Simulation summary

At the r2SCAN with HSE06's shift level, glassy Ga2O3-HfO2-SnO2 (molar ratio 37.9:40:22.1) (remark: a learned potential made the glass) shows a real part of the refractive index at 633 nm of 1.984. At the r2SCAN with HSE06's shift level, glassy As39Se35Sb26 (remark: a learned potential made the glass) shows a real part of the refractive index at 1550 nm of 3.854. At the r²SCAN level, amorphous Al51Si49 oxide (remark: a learned potential made the glass) shows a static k value of 6.16. At the r2SCAN+rVV10 level, amorphous Sb50As17Se24S9 (remark: a learned potential made the glass) shows a mass density of 5.389 g cm⁻³, a modulus of elasticity in tension of 24.8 GPa, an average coordination number of 2.79, an average bond distance of 2.690 Å and a ΔE_form of -0.0334 eV atom⁻¹.